Simulation summary

orthorhombic Zr4CN (#65), +2% biaxial strain parallel to (010) | DFT-PBEsol | lowest zone-center optical phonon frequency (negative if imaginary): 64.46 cm⁻¹
Cs2Na2SIBr (I4mm) | PBEsol0 | theoretical Eg^dir: 3.816 eV
rhombohedral TlCsI2 (#160) | r2SCAN+SOC | V/N: 50.4 Å³/atom
monoclinic VMg3O4 (#13), -3.6% biaxial strain parallel to (100) | DFT-r2SCAN | maximum spin magnetic moment on a single atom: 2.205 μB | mean in-plane normal stress in the tension-positive convention: -15.31 GPa
rhombohedral AlLuB2O6 (#148) | OFR2 (remark: doubtful) | hole effective mass (harmonic mean over directions): 1.284 m_0
Cd2Mg4S5O (Cm) | DFT-r2SCAN | density: 3.216 g/cm3 | average distance from each atom to its closest neighbor: 2.314 Å | cell parameter a: 20.45 Å | b lattice parameter: 3.920 Å | unit-cell edge length c: 6.803 Å | cell angle beta (conventional cell): 109.3 deg
Ta2W4Nb (R-3m) | DFT-PBEsol (remark: doubtful: the average over energy may be far from the value at the Fermi level itself, and can even change the other way) | density of states within about 0.2 eV of the Fermi energy: 0.552 states/eV per atom
uzonite (As4S5) | rVV10 | heat of formation: -0.23 eV atom⁻¹
monoclinic Sr6Se3TeS2 (#12) | PET-OMAD-S (machine-learned potential) | lowest zone-center optical phonon frequency (negative if imaginary): 55.98 cm⁻¹
orthorhombic AlPd2Ca (#59) | r2SCAN+rVV10 (remark: doubtful: it includes the strain energy of another functional's geometry) | heat of formation: -0.76 eV atom⁻¹
orthorhombic BaHN (#63) | DFT-r2SCAN | V/N: 18.2 Å³/atom
cubic CoRuHfSi (#216) | HSEsol | K0: 220 GPa
ZrTiSe2Te2 (P2/m) | rVV10 | V/N: 27.2 Å³/atom
trigonal AlGa2N2As (#156), at a pressure of 4 GPa | DFT-PBEsol | density of states within about 0.4 eV of the Fermi energy: 0.144 states/eV per atom
Ba2NiPdO6 (P3m1) | DFT-PBEsol | density: 6.435 g/cm3 | average distance from each atom to its closest neighbor: 2.072 Å | cell parameter a: 5.612 Å | unit-cell edge length c: 5.070 Å | mean interatomic distance between nickel and its 6 nearest neighbouring atoms: 1.885 Å | mean interatomic distance between palladium and its 6 nearest neighbouring atoms: 1.996 Å
In5P3As2 (C2) | PET-OMAD-S (machine-learned potential) | V/N: 26.5 Å³/atom